Y2PdAg (space group Fm-3m), substitutional Zn impurity at the Ag site, 1 in 8 by GGA-PBEsol -> energy of substitution -0.03 eV